Computed values

With r²SCAN, we obtain for a neutral Co vacancy in NbIrCo4 in F-43m (24-atom cell) a mean outward shift of the defect site's first shell of neighbours of -0.094 Å and a largest shift of a host atom of 0.103 Å.